Relaxed structures from a DFT study of interstitial H in amorphous Ga-Sn oxide (Ga:Sn = 1:1)

They can include metastable forms and reference structures, such as a clean host or a free molecule. Learned potentials proposed many of the starting structures, and made any amorphous part.

A periodic cell (Ga28HO98Sn28, charge -1), relaxed in HSE06:
155
Lattice="12.3868 0 0 0 12.3868 0 0 0 12.3868" pbc="T T T"
Ga 4.399 2.839 0.136
O 4.406 9.262 0.099
O 4.238 0.951 0.177
Ga 0.024 1.333 0.202
Ga 1.347 11.238 0.329
Ga 1.626 7.89 0.394
O 5.671 7.008 0.502
O 9.328 11.717 0.459
O 9.954 6.868 0.614
O 8.025 8.918 0.594
Ga 7.566 12.316 0.576
O 8.582 3.376 0.726
Sn 1.4 4.642 0.656
O 6.268 11.016 0.673
O 5.942 3.881 0.814
O 0.16 3.148 0.894
O 0.517 6.433 0.918
O 1.504 0.616 0.972
Sn 10.534 3.364 1.237
O 10.814 1.361 1.263
Sn 6.08 8.964 1.277
O 1.323 9.747 1.38
Ga 5.82 5.577 1.614
O 3.489 11.314 1.566
Ga 9.489 8.751 1.712
Ga 3.152 0.797 1.826
O 11.359 8.771 1.821
O 2.763 7.721 1.928
O 3.779 2.588 1.995
Sn 11.335 6.724 2.133
O 7.997 0.438 2.364
Ga 7.754 3.405 2.375
Ga 3.028 9.645 2.4
Sn 10.027 12.236 2.395
O 10.956 4.812 2.572
O 7.349 5.202 2.631
O 1.8 4.682 2.682
O 4.859 9.377 2.844
O 9.243 10.313 2.776
O 4.486 5.361 2.948
O 6.761 7.778 2.875
O 11.986 11.659 2.871
Ga 0.043 9.773 3.039
O 9.434 2.858 3.056
O 9.621 7.365 3.072
O 6.366 2.459 3.192
Sn 2.48 6.421 3.447
O 0.452 7.079 3.485
O 2.494 0.507 3.561
Sn 4.626 3.454 3.624
O 0.16 2.174 3.792
O 1.763 9.713 3.85
Ga 0.664 0.429 3.958
Sn 6.923 0.609 4.029
Sn 8.079 6.587 3.99
Ga 5.381 8.043 4.163
Ga 10.378 3.848 4.333
H 0.365 7.44 4.42
O 9.827 12.29 4.448
O 3.583 7.684 4.519
Sn 1.284 3.598 4.582
O 11.232 9.498 4.577
O 5.176 0.187 4.772
O 3.175 3.01 4.801
Sn 9.228 10.208 4.796
O 8.796 4.825 4.886
O 7.403 11.238 4.957
Ga 3.162 0.038 5.215
O 11.858 4.521 5.239
O 6.543 6.631 5.244
O 7.836 1.775 5.331
O 1.902 5.45 5.271
O 8.588 8.341 5.322
O 5.766 3.884 5.42
Ga 2.634 9.068 5.424
O 3.693 10.666 5.429
O 5.87 9.083 5.579
O 1.215 12.124 5.638
Ga 7.58 3.619 5.659
Ga 5.559 10.877 5.714
O 10.445 2.495 5.802
O 0.895 7.919 5.752
Ga 9.446 0.99 5.89
O 1.034 2.814 6.519
Sn 11.795 9.243 6.499
O 10.111 10.674 6.577
O 4.339 6.305 6.713
Sn 7.096 7.943 6.72
Sn 0.726 6.198 6.816
O 3.375 0.828 6.909
Ga 11.662 3.351 6.91
Ga 4.912 4.661 6.901
O 11.271 7.308 7.019
O 2.727 8.877 7.22
O 8.239 3.366 7.344
Sn 1.112 11.2 7.538
O 8.839 0.406 7.603
O 5.637 11.13 7.599
O 8.249 6.522 7.721
O 7.795 9.554 7.795
O 3.764 3.585 7.868
O 12.074 4.887 7.918
Sn 2.245 2.204 7.98
Sn 3.743 7.482 8.136
O 5.683 8.175 8.176
Ga 7.777 1.768 8.305
O 0.725 0.642 8.352
O 5.982 1.432 8.404
O 6.068 4.404 8.394
Sn 9.281 10.817 8.408
O 1.959 6.394 8.455
Sn 4.388 12.377 8.53
O 11.122 2.605 8.595
Sn 10.012 7.184 8.577
O 2.777 11.148 8.61
O 10.493 9.184 8.65
Sn 7.963 4.713 8.883
Ga 4.999 2.874 9.121
Sn 6.236 9.873 9.164
O 9.898 5.189 9.295
O 0.496 10.094 9.286
Ga 11.65 0.999 9.395
O 3.536 1.543 9.445
O 1.555 3.543 9.362
O 10.442 12.016 9.701
O 8.132 2.794 9.794
O 4.282 6.13 9.783
O 3.61 8.712 9.819
Sn 11.919 3.923 9.952
Ga 2.186 9.898 10.047
O 11.318 7.084 10.146
O 8.057 10.596 10.073
Sn 2.484 5.256 10.169
O 8.749 7.472 10.245
O 5.167 11.333 10.172
Ga 11.796 8.877 10.337
O 6.351 8.669 10.783
O 12.052 1.993 10.884
O 5.339 3.191 10.878
O 7.8 5.08 10.953
O 0.706 5.111 11.093
Ga 8.352 9.02 11.132
Sn 4.571 7.604 11.25
Sn 9.695 5.999 11.277
O 1.022 8.82 11.315
O 10.316 9.532 11.364
O 2.592 11.137 11.367
Ga 10.475 11.335 11.469
Sn 7.246 3.188 11.59
O 10.654 4.272 11.685
O 2.793 6.716 11.787
O 7.081 1.265 11.94
O 2.975 4.016 12.002
O 12.122 11.862 12.003
Sn 4.464 11.369 12.117

A periodic cell (Ga28O98Sn28), relaxed in r2SCAN:
154
Lattice="12.3868 0 0 0 12.3868 0 0 0 12.3868" pbc="T T T"
O 4.223 1.003 0.173
Ga 0.024 1.291 0.181
Ga 4.396 2.895 0.155
O 4.439 9.282 0.152
Ga 1.347 11.173 0.183
O 9.336 11.672 0.448
O 5.669 6.999 0.511
Ga 1.725 7.878 0.515
O 8.021 8.874 0.627
Ga 7.599 12.322 0.584
O 8.595 3.302 0.742
Sn 1.394 4.612 0.728
O 9.994 6.871 0.652
O 6.302 11.03 0.752
O 1.491 0.528 0.932
O 0.194 3.088 0.92
O 5.962 3.85 0.87
O 0.57 6.455 0.926
O 1.472 9.609 1.133
O 10.832 1.31 1.257
Sn 10.553 3.316 1.285
Sn 6.097 8.973 1.35
Ga 5.839 5.582 1.645
O 3.525 11.34 1.594
Ga 9.514 8.734 1.707
Ga 3.106 0.808 1.791
O 11.384 8.811 1.794
O 3.703 2.62 1.998
O 2.889 7.664 1.977
Sn 11.385 6.739 2.198
O 8.071 0.451 2.354
Ga 7.757 3.367 2.384
Ga 3.072 9.656 2.371
Sn 10.075 12.144 2.382
O 11.01 4.8 2.59
O 7.396 5.18 2.632
O 1.775 4.712 2.774
O 9.212 10.273 2.8
O 11.995 11.529 2.804
O 6.714 7.732 2.906
O 4.87 9.423 2.928
O 4.543 5.345 2.985
O 9.448 2.856 3.089
O 9.635 7.38 3.099
O 6.378 2.382 3.194
Ga 0.021 9.534 3.217
O 2.432 0.463 3.534
Sn 2.262 6.557 3.549
O 0.39 7.328 3.513
Sn 4.672 3.459 3.594
O 0.169 2.171 3.733
O 1.803 9.743 3.798
Ga 0.588 0.371 3.885
Sn 7.03 0.559 4.049
Sn 8.084 6.58 4
Ga 5.33 8.006 4.21
Ga 10.406 3.882 4.334
O 9.809 12.261 4.466
Sn 1.293 3.572 4.571
O 3.528 7.72 4.572
O 11.211 9.479 4.673
O 5.219 0.202 4.8
O 3.245 2.736 4.774
Sn 9.212 10.208 4.83
O 8.823 4.841 4.918
Ga 3.429 0.654 5.039
O 7.367 11.196 4.994
O 11.888 4.559 5.247
O 1.944 5.428 5.314
O 6.525 6.641 5.266
O 8.566 8.338 5.335
O 7.881 1.759 5.369
O 5.798 3.851 5.412
Ga 2.606 9.117 5.471
O 5.752 9.121 5.625
O 3.356 11.031 5.635
O 0.552 12.083 5.575
Ga 7.626 3.604 5.66
O 10.479 2.525 5.799
Ga 5.347 10.887 5.795
Ga 9.528 0.995 5.905
O 1.013 8.086 6.002
O 1.067 2.861 6.511
Sn 11.758 9.226 6.591
O 10.142 10.6 6.636
O 4.346 6.309 6.669
Sn 7.104 7.962 6.724
Sn 0.718 6.229 6.792
O 3.189 0.855 6.905
Ga 11.682 3.379 6.919
Ga 4.971 4.692 6.862
O 11.24 7.274 6.993
Sn 1.704 11.663 7.096
O 3.164 9.04 7.194
O 8.258 3.372 7.358
O 8.89 0.401 7.614
O 5.624 11.174 7.639
O 8.28 6.488 7.715
O 3.803 3.614 7.809
O 7.819 9.579 7.806
O 0.507 10.255 7.808
O 12.081 4.916 7.939
Sn 2.241 2.343 8.059
Sn 3.817 7.477 8.127
O 5.796 8.085 8.245
Ga 7.831 1.767 8.303
O 0.902 0.757 8.37
O 6.004 1.51 8.38
O 6.069 4.472 8.4
Sn 9.321 10.82 8.445
O 1.962 6.492 8.46
O 11.163 2.583 8.584
Sn 10.039 7.081 8.589
Sn 4.512 0.082 8.689
O 10.585 9.132 8.742
O 2.876 11.276 8.671
Sn 7.967 4.709 8.905
Ga 5.027 2.985 9.128
Sn 6.246 9.862 9.176
Ga 11.76 0.967 9.347
O 9.916 5.115 9.34
O 1.576 3.647 9.416
O 3.589 1.646 9.476
O 10.552 11.967 9.679
O 8.14 2.785 9.809
O 4.286 6.155 9.823
O 3.806 8.829 9.776
Ga 2.357 9.993 9.883
Sn 11.893 3.92 9.993
O 8.112 10.597 10.105
Sn 2.425 5.389 10.201
O 11.331 6.968 10.21
O 5.302 11.393 10.245
O 8.777 7.447 10.258
Ga 11.607 8.77 10.372
O 0.895 9.274 10.723
O 6.4 8.7 10.823
O 12.092 1.974 10.866
O 5.347 3.243 10.898
O 7.785 5.072 10.992
O 0.68 5.111 11.169
Ga 8.332 8.991 11.164
Sn 9.67 5.956 11.346
Sn 4.624 7.658 11.259
O 2.693 11.156 11.318
O 10.272 9.493 11.454
Ga 10.467 11.312 11.456
Sn 7.253 3.156 11.616
O 2.69 7.008 11.618
O 10.647 4.226 11.738
O 7.05 1.216 11.904
O 12.131 11.835 11.925
O 3.044 4.202 12.075
Sn 4.52 11.403 12.171
